Calculated properties

formula; space group; system; theory; remark; result
CaGe4O9; C2; Al on Ge's site, site 4c at 0.22 0.29 0.32, in the growth that favours it most; r2SCAN with HSE06 band edges; further charges may be stable; formation energy with Fermi level in mid gap 1.09 eV
K3Na2BiF9; P-3m1, no. 164; -; r²SCAN; -; volume 17.0 Å³/atom
C8H16Cl2CuHg2N8; P-1, no. 2; -; r2SCAN+rVV10; -; "field gradient Vzz (Hg) -83.2 ×10²¹ V/m²; field gradient's asymmetry (Hg) 0.16"
Cu2AlBS4; I-4, no. 82; -; r²SCAN; signs depend on the cell's orientation; "electrons' part of the Pockels coefficient (r41) 0.24 pm/V; electrons' part of the Pockels coefficient (r63) 0.23 pm/V"
CaFe2O4-type SrSc2O4; -; Sc interstitial, at the allowed chemical potentials that minimize its formation energy; r2SCAN with HSE06 band edges; -; formation energy with Fermi level at valence band top (charge +1) 1.79 eV
MgTcBr6; P-31m, no. 162; -; r2SCAN+SOC; -; "orbital moments (spins along [0.01 −0.04 1], Tc) 0.039 μB; orbital moments (spins along [0.01 −0.04 1], Br) 0.005 μB; orbital moments (spins along [−0.02 1 0.05], Tc) 0.029 μB; orbital moments (spins along [−0.02 1 0.05], Br) 0.003 μB"
Cu2HgSiTeS3; Cm; -; r²SCAN; -; rms displacement along one axis at 298 K (Si) 0.089 Å
La2Pt3AuSn4; P-4m2, no. 115; gold-197 Mössbauer spectra; r²SCAN; -; "quadrupole splitting (Au) -1.00 mm/s; field gradient Vzz (Au) -9.44 ×10²¹ V/m²; field gradient's asymmetry (Au) 0.00"
Hf3Zr3IrBi2; P-62m, no. 189; iridium-193 Mössbauer spectra; r²SCAN; -; "quadrupole splitting (Ir) 6.03 mm/s; field gradient Vzz (Ir) 39.1 ×10²¹ V/m²; field gradient's asymmetry (Ir) 0.00"
OsGa2; Fddd, no. 70; osmium-189 Mössbauer spectra; r²SCAN; -; "quadrupole coupling (Os) -7.44 mm/s; field gradient Vzz (Os) -10.5 ×10²¹ V/m²; field gradient's asymmetry (Os) 0.01"
K6OBr3; R-3c, no. 167; -; HSE06; -; theoretical band gap 0.73 eV
β-FeB; Pnma; -; r2SCAN+SOC; -; "orbital moments (spins along b, Fe) 0.032 μB; orbital moments (spins along [0.01 0 1], Fe) 0.032 μB"
Mn2Co4GaSi; R-3m, no. 166; -; r²SCAN; -; colour CIELAB (a*) 1
Rb3K2UO6; C2/m, no. 12; -; r²SCAN; -; "electron density of states mass 15 m_e; effective density of conduction states at 300 K 1.4e+21 per cm³; hole mass 9.4 m_e; hole density of states mass 11 m_e; effective density of valence states at 300 K 9e+20 per cm³"
SrPtAuSb2; P21/m; -; r²SCAN; -; "field gradient Vzz (Au) -3.80 ×10²¹ V/m²; field gradient's asymmetry (Au) 0.27; quadrupole coupling size (Au) 50.2 MHz; highest NQR line (Au) 25.4 MHz"
TiSn2O4; P42/mbc, no. 135; vanadium substituting for Ti; r2SCAN with HSE06 band edges; -; transition level above valence band (+1/0) 0.35 eV
Ti5AuZn4; Pmmm; -; r²SCAN; -; states at the Fermi level 0.51 per eV per atom
K3Ag2ZnF9; C2/m; -; r2SCAN shifted to the HSE06 gap; -; direct absorption at 589 nm 14 per μm
Ba2CuAu6Ge; R-3m; 197Au Mössbauer spectrum; r²SCAN; -; "quadrupole splitting (Au) -2.90 mm/s; field gradient Vzz (Au) -27.2 ×10²¹ V/m²; field gradient's asymmetry (Au) 0.22"
ringwoodite (Mg2SiO4); -; O monovacancy; r2SCAN with HSE06 band edges; -; "transition level above valence band (+2/+1) 2.99 eV; transition level below conduction band (+2/+1) 3.99 eV"
BiU2O2; I4/mmm; -; r²SCAN; -; "magnetisation 0.57 T; spin polarisation at Fermi level 100 %"
I4/mmm TiAl3(112) on Fd-3m Bi2Ru2O7(100); -; -; r2SCAN+rVV10; the work of separation missed its lab check; contact potential -0.65 eV
NiIrTeO6; P-31c, no. 163; -; r2SCAN+U; -; "sizes of spin moments (with spin-orbit coupling, Ir) 0.10 μB; net spin moment (with spin-orbit coupling) 0.22 μB per formula unit"
VO(PO4); P4/n, no. 85; Cl substituting for O, Wyckoff position 2c at (0.25, 0.25, 0.75), growth conditions giving the defect its lowest formation energy; r2SCAN+rVV10 with HSE06 band edges; further charges may be stable; "formation energy with Fermi level at valence band top (charge +1) -0.43 eV; formation energy with Fermi level at valence band top (charge 0) 1.17 eV"